Computed values

compound  space group  case  theory  result
orthorhombic Fe2TlTe3  Cmcm  -  v2-sregTM  electronic DOS in a window of about ±0.4 eV centered on the Fermi energy 0.661 states/eV per atom; spin polarization around the Fermi energy -0.61 %; largest atomic spin magnetic moment 2.085 μB
trigonal La9Ru2Sn3  P-3m1  -  r²SCAN  electronic DOS in a window of about ±0.4 eV centered on the Fermi energy 0.777 states/eV per atom
trigonal VSiC2  P3m1  -0.5% uniaxial strain along [11-20]  r²SCAN  electronic DOS in a window of about ±0.4 eV centered on the Fermi energy 0.351 states/eV per atom; energy difference ΔE with respect to the unstrained lattice 0.283 meV/atom; uniaxial stress (+ tensile, − compressive) -1.723 GPa
Ta3Pt2Ni  P21/m  on the lattice of Zr3Pt2Ni  GGA-PBEsol  electronic DOS in a window of about ±0.4 eV centered on the Fermi energy 0.878 states/eV per atom
tetragonal FeAg9Zn2  P4/mmm  -  GGA-PBEsol  electronic DOS in a window of about ±0.4 eV centered on the Fermi energy 0.567 states/eV per atom; spin polarization around the Fermi energy -45.16 %; largest atomic spin magnetic moment 2.948 μB
Pt3AuSn8  R-3  at 3 GPa  mBEEF  electronic DOS in a window of about ±0.4 eV centered on the Fermi energy 0.469 states/eV per atom
monoclinic Ta2Nb9  C2/m  +3% uniaxial strain along [001]  r²SCAN  electronic DOS in a window of about ±0.4 eV centered on the Fermi energy 1.371 states/eV per atom; energy difference ΔE with respect to the unstrained lattice 4.883 meV/atom; uniaxial stress (+ tensile, − compressive) 2.344 GPa
cubic ZrC12  Fm-3m  on the lattice of ZrB12  GGA-PBEsol  electronic DOS in a window of about ±0.4 eV centered on the Fermi energy 0.507 states/eV per atom